MoPd9Ag2 [No. 123] by r²SCAN -> N(EF) 0.87 per eV per atom
CaPt2ZnGa [I-4m2] by r²SCAN -> N(EF) 0.36 per eV per atom
CrNiRh2 [No. 47] by r²SCAN -> N(EF) 1.13 per eV per atom
CaPdAuGa2 [No. 129] by r²SCAN -> N(EF) 0.39 per eV per atom